DFT results

crystal & space group & case & method & remark & formation energy from the elements [eV per atom] & measured \\
\hline
Sn₂SiGeO₈ & I4̄m2, tetragonal & - & LDA & doubtful: it includes the strain energy of another functional's geometry & -2.15 & - \\
C34H24O2 & C2/c & - & rVV10 & - & -0.11 & - \\
TaRhNi₂ & P4/mmm, tetragonal & - & PBEsol & - & -0.47 & - \\
Hg₂SnSiP₄ & I4̄, tetragonal & - & MS2 & doubtful: it includes the strain energy of another functional's geometry & 0.00 & - \\
AlSb & Cmcm & - & r²SCAN & doubtful: it relaxed to a cell whose proportions differ from the given one's by over 8% & 0.00 & AlSb (F-43m): formation enthalpy = -50.2 kJ/mol \\
SrCaAl₂O₅ & Cm, monoclinic & - & MACE-MPA-0 (machine-learned potential) & - & -3.11 & - \\
Ca2Ag2ZrSe4S & Cm & - & SevenNet-0 (machine-learned potential) & - & -1.20 & - \\
Hf4TiPt3 & Cmmm & - & LDA & doubtful: it includes the strain energy of another functional's geometry & -0.75 & - \\
Nb₂InO₆ & C2/m, monoclinic & - & PBEsol & - & -2.36 & - \\
Mn₆CoPtNi₄ & Amm2, orthorhombic & - & PET-OMat-S (machine-learned potential) & - & -0.11 & - \\
Al₃CoNi & P3m1, trigonal & - & LDA & - & -0.59 & - \\
SrSbO₃ & C2/m, monoclinic & - & r²SCAN & - & -2.26 & - \\
TiVHf₂S₈ & P3̄m1, trigonal & - & PET-OMat-S (machine-learned potential) & doubtful: it includes the strain energy of another functional's geometry & -1.27 & - \\
Sc₆CuTeSe & P6̄2m, hexagonal & - & PBEsol & - & -0.73 & - \\
BaAgGa₂ & Cmcm, orthorhombic & - & LDA & doubtful: it includes the strain energy of another functional's geometry & -0.36 & - \\
Ag₄CuIn & F4̄3m, cubic & - & r²SCAN & - & 0.24 & - \\
ZrNbSi & P-62m & - & PBEsol & - & -0.72 & - \\
Ta₄HfSSe₉ & R3m, rhombohedral & - & rVV10 & - & -0.83 & - \\
MgCdZn₂S₄ & R3m, rhombohedral & - & PBEsol & - & -0.89 & - \\
Pt2ZrTeSe5 & Cm & - & MACE-MPA-0 (machine-learned potential) & - & -0.61 & - \\
Ru₂NiGe₂ & I4mm, tetragonal & - & r²SCAN & - & -0.09 & - \\
Ta2TiSi2C5 & P3m1 & P3m1 order with 10% unlike pairs & PET-OMAD-S (machine-learned potential) & - & -0.04 & - \\
Hf₅AlC₂ & P6̄m2, hexagonal & - & revTPSS & doubtful: it includes the strain energy of another functional's geometry & -0.68 & - \\
Lu₂GeBr₂ & P3̄m1, trigonal & - & r2SCAN+D3(BJ) & - & -1.71 & - \\